With r²SCAN, we obtain for an O atom (bonded to 1 In and 2 Ga; 3.98 Å from the defect) at an O vacancy (charge +2; the missing O was bonded to 2 In, 1 Ga and 1 Zn; nearest metals In at 2.1 Å, Ga at 2.2 Å, Zn at 2.5 Å, Zn at 3.6 Å and In at 3.6 Å) in amorphous indium gallium zinc oxide with an atomic ratio of In:Ga:Zn = 1:3:2 (remark: such values missed their lab check; a learned potential made the glass) an oxygen-17 quadrupolar coupling C_Q of 4.19 MHz and an electric field gradient asymmetry parameter of 0.30.

Calculations on the elementary step cyclo[C(CH2CH3)CHCH(O)CHCH]* + O* -> cyclo[C(CHCH3)CHCH(O)CHCH]* + OH* on the Ru(10-11) surface with optB88-vdW//rev-vdW-DF2 (remark: not checked against measurements) yield a reaction energy at infinite separation of the adsorbed species of 0.08 eV.

With PBEsol at r²SCAN's lattice, we obtain for interstitial H next to interstitial O in 4H-SiC (space group P63mc) (4H polytype, charge +1, Cs symmetry, local vibrational mode: the highest of 7, mainly a stretch of C-H) a harmonic frequency ω of 2881 cm^-1.

With r²SCAN with semicore states, we obtain for an O atom (bonded to 1 In and 2 Ga at 1.89 to 2.17 Å) in non-crystalline InGaZnO4 formed by cooling at 3 kelvin per picosecond (melt-quench model no. 3, without defects) (remark: such values missed their lab check; a learned potential made the glass) an oxygen-17 quadrupolar coupling C_Q of 5.15 MHz.

With transition-state theory on HSE06-D3(BJ)//r²SCAN+rVV10, we obtain for (dimethylamino)dimethyl(octyl)silane adsorbed on methylated a-SiO2 representing SiOCH, with surface densities of 2.8 nm⁻² for Si-CH3 and 1.4 nm⁻² for OH (simulation cell cross-section 2.90 nm²) (remark: not checked against measurements; one patch of a glass that a learned potential made; the slab may have a lower form) an Arrhenius activation energy of molecular desorption at 250 °C of 1.11 eV, a log10[k_des,mol (s⁻¹)] at 150 °C of 7.7, a log10[k_des,mol (s⁻¹)] at 250 °C of 10.2, a log10[k_des,mol (s⁻¹)] at 350 °C of 11.9 and a log10[k_des,mol (s⁻¹)] at 450 °C of 13.2.

Calculations on the etch reaction ZnF2(s) + 2 HBr(g) → ZnBr2(g) + 2 HF(g) of bulk solid phase of ZnF2 (space group P42/mnm) with ωB97M-V//r²SCAN+rVV10 (remark: only r2SCAN+rVV10 has a lab check's verdict) yield an overall energy of reaction per atom etched of 1.02 eV.

With HSE06-D3(BJ)//r²SCAN+rVV10, we obtain for the reaction Ga* + 3 F* + 2 CH4(g) → GaF(CH3)2(g) + 2 HF(g) at the added Ga atom (originally bonded to 6 F) on GaF3(01-12) with a single GaF3 unit added (2.01 nm^2 surface supercell) (remark: r2SCAN+rVV10 missed its lab check on which materials etch) an overall energy of reaction per atom etched of 3.90 eV.

Calculations on interstitial oxygen in GaAs (gallium monoarsenide) with r²SCAN yield a Bader charge on O for defect charge state q = 0 of -1.22 e and a Bader charge on O for defect charge state q = -2 of -1.33 e.

With r²SCAN+rVV10, we obtain for the reaction NH3(g) + CH3* → NH2* + CH4(g) (exchange with a surface group; the molecule's H atom bonds to the surface group's C atom, and the rest of the molecule stays on the surface) at a surface Sc atom next to Ga on otherwise H-covered GaN(0001) (H on three top atoms in four, a neighbouring Ga bears H, 1.05 nm² cell) (remark: not checked against measurements) an adsorption energy before reaction (negative if bound) of -2.05 eV, a reaction energy from separated reactants to separated products of -2.30 eV, a pre-desorption reaction energy, from separated reactants to adsorbed products of -2.62 eV and a desorption energy of the gaseous product of 0.32 eV.

With r²SCAN+rVV10, we obtain for a free-standing (111) slab of monoclinic (P21/c) HfO2 with 2 cation layers (4 × (O → 2 F) per face per cell, cell area 49 Å²) (remark: not checked against measurements; it may have no barrier to the lower form; only metastable) a deviation of the cation interplanar spacing d_1,2 from its bulk value (planes indexed from the surface, averaged over the two film surfaces) of 0.3 %.

Calculations on the gas-phase dissociative ionization e⁻ + Hf(NMe2)3(OEt) → Hf(NMe2)3⁺ + OEt + 2 e⁻ with B2GP-PLYP-D3(BJ)//ωB97X-D3(BJ) (remark: not checked against measurements; a structure keeps a stray imaginary mode) yield a thermodynamic energy threshold E_thr at 0 K of 10.53 eV.

With r²SCAN+rVV10, we obtain for one Ar atom in Al2O3 (amorphous) (lowest-energy site in one cell, centered 2.31 Å from the nearest atom of the pristine glass, shortest contact Ar–O 2.54 Å) (remark: not checked against measurements; a learned potential made the glass) an E(host + dissolved gas) − E(host) − E(free gas) of 1.10 eV and a ZPE term in the dissolution energy of 0.03 eV.

With ωB97M-V//ωB97X-D3(BJ), we obtain for the dissociation of gaseous ZnH(SH)⁻ into ZnH and SH⁻ (remark: not checked against measurements) a dissociation energy (T = 0 K) of 1.53 eV.

Calculations on CH3CHOH adsorbed on Ir(111) with rev-vdW-DF2 (remark: this method missed its lab check) yield a formation energy relative to CH4(g), H2O(g) and H2(g) of 1.14 eV.

With LAK on r²SCAN geometries, we obtain for a Zn atom (bonded to 4 O; 3.55 Å from the defect) at an O vacancy holding one H (charge -1; as H on metal; the missing O was bonded to 2 In and 1 Zn; nearest metals In at 1.9 Å, Zn at 2.1 Å, In at 2.2 Å, In at 3.2 Å and Zn at 3.6 Å) in amorphous In-Zn oxide (In:Zn = 1:1) (remark: such values missed their lab check; a learned potential made the glass; the structure isn't a minimum in HSE06; it may ionize in a larger cell; metals trap two of the electrons, and in HSE06 such forms are almost never as stable as charge +1) a ⁶⁷Zn NQCC (C_Q) of -10.2 MHz.

With r²SCAN+rVV10, we obtain for tetragonal (P42/nmc) Hf0.5Zr0.5O2 with La on 6.25% of the cation sites and compensating vacancies on 1.56% of the O sites (clamped to the polar phase's (111) plane at -3% biaxial strain, in its own lowest orientation, one quasi-random Hf15Zr15La2O63 cell) (remark: the tetragonal cell is distorted, and is tetragonal only on average) a mean qB(La) of 2.16 e, a mean qB(Hf) of 2.72 e, a mean qB(Zr) of 2.68 e and a mean qB(O) of -1.35 e.

Calculations on the dissociation of Al(acac)Cl2* into Al(acac)Cl* and Cl* on Al/Rh-terminated RhAl(110) (acac: acetylacetonate) with rev-vdW-DF2 (remark: this method puts whole depositions too far uphill) yield a reaction energy at infinite separation of the adsorbed species of -0.26 eV.

Calculations on cleavage fracture on a (111) plane decorated with S_Al substitutional defects in Al (aluminium) (space group Fm-3m, cubic) (3.63 S atoms/nm² (1 per 4 primitive surface cells), charge-neutral supercell, cleaved between atomic layers 2.30 Å apart) with r²SCAN (remark: not checked against measurements) yield an ideal work of separation to form two relaxed surfaces of 0.889 J m-2.

With RPBE//rev-vdW-DF2, we obtain for the surface reaction SiH3OC(CH3)(CHC(CH3)(O))(ads) → SiH2OC(CH3)(CHC(CH3)(O))(ads) + H(ads) on CsCl-type RuSi(110) with Ru/Si termination (remark: not checked against measurements; a lower, chelated state may have been missed) a reaction energy at infinite separation of the adsorbed species of -0.10 eV.

Calculations on the reaction Rh(EtCp)(cod)* → Rh(EtCp)* + cod* on Rh(111) (cod: 1,5-cyclooctadiene) with r²SCAN+rVV10//rev-vdW-DF2 (remark: this method puts whole depositions too far uphill; the slab's lower magnetic state isn't used) yield a reaction energy at infinite separation of the adsorbed species of -1.65 eV.

With r²SCAN+rVV10, we obtain for the etch step *OH + *OH → *O + H2O(g) (H2O forming from OH and a neighbouring OH; once the site has reacted with 2 HBr) on bare rutile-phase TiO2(110) slab (1.15 nm^2 surface supercell) (remark: not checked against measurements; sensitive to the slab's thickness; the initial surface may have a lower form) a forward activation energy of 1.47 eV and a reverse reaction barrier with the products still adsorbed of 0.95 eV.

With r²SCAN, we obtain for the selenium vacancy complexed with a substitutional phosphorus impurity at the selenium site in 2H-tungsten(IV) selenide (2H polytype, at the measured lattice, charge -1, atom: P with 3 W at 2.42 to 2.46 Å, part of the defect) a ground-state partial charge on phosphorus from Bader analysis of -0.59 e.

With HSE06 on r²SCAN geometries, we obtain for an O atom (bonded to 1 Ga and 2 Zn at 1.81 to 1.93 Å) in amorphous Ga-Zn-O with Ga:Zn = 1:1 (melt-quench model no. 1, without defects) (remark: such values missed their lab check; a learned potential made the glass) an oxygen-17 quadrupolar coupling C_Q of 5.01 MHz.

Calculations on a 5-layer stack of H-MoTe2 in AbA BcB AbA BcB AbA stacking (stacking order: bottom → top, anions: uppercase) with HSE06 on r²SCAN+rVV10 geometries (remark: not checked against measurements) yield a conduction band edge Ec at 0.60 of the Γ–K distance from the zone center, relative to the vacuum level on the upper side of -3.775 eV, a share of the CBM partial charge density in layer 1 from the bottom of 9 %, a share of the CBM partial charge density in layer 2 from the bottom of 22 %, a share of the CBM partial charge density in layer 3 from the bottom of 38 %, a share of the CBM partial charge density in layer 4 from the bottom of 22 % and a share of the CBM partial charge density in layer 5 from the bottom of 9 %.

Calculations on the AbC BaC structure of the antiparallel (AP) bilayer with SnSe2 above ZrSe2 (anion positions in capital letters, lowest plane first, strained to remove the lattice mismatch) with optB86b-vdW (remark: not checked against measurements) yield a valence band maximum with respect to the top-surface vacuum level of -5.837 eV and a CBM vs. vacuum (top surface) of -5.435 eV.

Calculations on an In atom (with a share of the trapped electrons; neighbours O at 2.16, 2.17 and 2.18 Å; nearest metal Zn at 3.11 Å; 2.23 Å from the defect) at an O vacancy holding one H (charge -1; as H on metal; the missing O was bonded to 2 In and 1 Ga; nearest metals Ga at 1.8 Å, In at 2.2 Å, In at 2.4 Å, Ga at 3.4 Å and Zn at 3.5 Å) in amorphous indium gallium zinc oxide with an atomic ratio of In:Ga:Zn = 3:1:2 with HSE06 on r²SCAN geometries (remark: such values missed their lab check, which had only other elements; a learned potential made the glass; it may ionize in a larger cell; metals trap two of the electrons, and in HSE06 such forms are almost never as stable as charge +1) yield an indium-115 quadrupolar coupling C_Q of -227 MHz and an electric field gradient asymmetry parameter of 0.46.

Calculations on an O atom (bonded to 1 In, 1 Ga and 2 Zn; 3.11 Å from the defect) at an O vacancy (charge 0; the missing O was bonded to 2 Ga and 1 Zn; nearest metals Ga at 1.3 Å, Ga at 1.3 Å, Zn at 3.0 Å, Zn at 3.0 Å and Zn at 3.5 Å) in amorphous indium gallium zinc oxide with an atomic ratio of In:Ga:Zn = 1:3:6 with LAK on r²SCAN geometries (remark: such values missed their lab check; a learned potential made the glass; includes a lasting rearrangement of the glass) yield an oxygen-17 quadrupolar coupling C_Q of -2.63 MHz.

Calculations on Pt(MeCp)Me3 adsorbed on bare NiAl(110) (molecular adsorption, coverage 1.08 nm⁻²) with r²SCAN+rVV10 yield a surface distortion energy of 0.00 eV, a ΔE_def of the adsorbate of 0.01 eV, an interaction energy of the deformed adsorbate and surface of -0.71 eV and an E_ads,nl (nonlocal dispersion part of the adsorption energy) of -0.47 eV.

With scalar-relativistic Hartree-Fock, we obtain for an isolated neutral Kr–Bi atom pair (lowest-energy state found, zero impact parameter, as a function of c.m. collision energy) (remark: not checked against measurements; lacks spin-orbit coupling, which matters here) a r_min at 1 eV of 2.951 Å, a r_min at 3 eV of 2.503 Å, a r_min at 10 eV of 1.976 Å, a r_min at 30 eV of 1.622 Å and a r_min at 100 eV of 1.270 Å.

With transition-state theory on optB88-vdW//r²SCAN+rVV10, we obtain for the reaction Si-H* + PCl3 → Si-Cl* + PHCl2 on Si0.5Ge0.5(100)-(2×1), with one H on each dimer atom (1.22 nm² cell, gas at 10 Pa) (remark: r2SCAN+rVV10 missed its lab check on sticking probabilities; one random arrangement of the alloy; the saddle covers only part of the step; with estimated vibrations) a log10 k_fwd (k_fwd in s⁻¹, adsorbed reactant) at 250 °C of 0.8.

Calculations on an In atom (neighbours O at 2.06, 2.07, 2.10, 2.15 and 2.16 Å; nearest metal Zn at 3.00 Å; 4.77 Å from the defect) at an O vacancy (charge +1; the missing O was bonded to 1 In and 2 Ga; nearest metals Ga at 1.8 Å, In at 2.3 Å, Ga at 3.0 Å, Zn at 3.1 Å and Ga at 3.4 Å) in amorphous indium gallium zinc oxide with an atomic ratio of In:Ga:Zn = 1:1:2 with r²SCAN (remark: not checked against measurements; a learned potential made the glass; it may ionize in a larger cell; this method's Ga and In couplings were 30 to 70% too small in two measured radicals; the isotropic part lacks core polarization; this form is never the stable one in HSE06) yield an isotropic hyperfine interaction with the indium-115 nucleus of 361 MHz, a ¹¹⁵In HFCC (smallest-magnitude principal component) of 354 MHz, a ¹¹⁵In HFCC (intermediate-magnitude principal component) of 356 MHz and a ¹¹⁵In HFCC (largest-magnitude principal component) of 374 MHz.

With CCSD(T)//ωB97X-D3(BJ), we obtain for the gas-phase dissociative ionization e⁻ + AlClBr2 → AlBr2 + Cl⁺ + 2 e⁻ (remark: not checked against measurements) a thermodynamic energy threshold E_thr at 0 K of 17.80 eV.